amorphous WO3 with 4.1 OH per nm² (a model of tungsten's native oxide), reaction O-H* + Hf(MeCp)2Me(OMe) → O-Hf(MeCp)2Me* + MeOH (Hf(MeCp)2Me(OMe) = methoxo(methyl)bis(methylcyclopentadienyl)hafnium), 1.46 nm² cell, gas at 10 Pa | transition-state theory on rev-vdW-DF2//r²SCAN+rVV10 (remark: this method missed its lab check on sticking probabilities; an upper limit; no saddle was found; one patch of a glass that a learned potential made) | log10 of the reactive sticking coefficient at 250 °C 0.0
4H-silicon carbide, V_C-Ti_Si complex, 4H polytype, charge +1, spin 1/2, on the hexagonal site of C and the quasi-cubic site of Si, about Cs symmetry, nucleus: Si with 3 C at 1.85 to 1.88 Å, 3.0 Å from the atom with the most spin, mean of 2 alike | DD-PBE0 on HSE06 geometries (remark: the isotropic part lacks core polarization) | isotropic HFCC of ²⁹Si -20.9 MHz | axial component b of the ²⁹Si hyperfine tensor (A∥ = a + 2b) -6.31 MHz
pristine (100) surface of TiN, reaction MoOF4 → MoOF3* + F* at a full inhibitor layer of aniline (bound by aniline → C6H6N* + ½ H2; 4.5 per nm²), cell footprint 1.78 nm², gas pressure set to 10 Pa | transition-state theory on optB88-vdW//r²SCAN+rVV10 (remark: not checked against measurements; from a constrained structure, not a true saddle; other bonds change too; the adsorbed precursor is ionized, so this holds only at about one per cell; the inhibitors move aside, over an unknown barrier; the top may be a constrained point on the way into the layer; with estimated vibrations) | log10 of the net rate per site in s⁻¹ at 250 °C, for this reaction in the absence of competing ones -5.2 | log10 of the net rate per site in s⁻¹ at 400 °C, for this reaction in the absence of competing ones -4.0 | log10 of the net rate per site in s⁻¹ at 550 °C, for this reaction in the absence of competing ones -3.2
a-InGaZnO₄ model prepared by cooling at 3 K/ps, Ga atom (neighbours O at 1.84, 1.87 and 1.89 Å; H at 1.52 Å; nearest metal Zn at 2.97 Å; 1.52 Å from the defect) at an O vacancy holding one H (charge -1; as H on metal; the missing O was bonded to 1 In, 1 Ga and 2 Zn; nearest metals Ga at 1.2 Å, Ga at 1.7 Å, Ga at 2.8 Å, Zn at 3.0 Å and In at 3.3 Å) | HSE06 ΔSCF on r²SCAN geometries (remark: not checked against measurements; a learned potential made the glass; it may ionize in a larger cell; metals trap two of the electrons, and in HSE06 such forms are almost never as stable as charge +1; without the cell's charged background, about 0.2 eV higher per unit of positive charge) | ΔBE(Ga 2p) relative to the Ga mean in the defect-free film 0.04 eV